{"formula": "Ag4In4Se5S3", "sg": "P1", "xc": "GGA-PBEsol", "energy of mixing from AgInS2 and AgInSe2 in the Pna21 structure [meV/atom]": 1.659}
{"formula": "Ag2In2Se3S", "sg": "Pc", "xc": "WC", "remark": "doubtful: it includes the strain energy of another functional's geometry", "energy of mixing from AgInS2 and AgInSe2 in the Pna21 structure [meV/atom]": -1.626}
{"formula": "Ag4In4Se3S5", "sg": "P1", "xc": "HSE", "energy of mixing from AgInS2 and AgInSe2 in the Pna21 structure [meV/atom]": 4.015}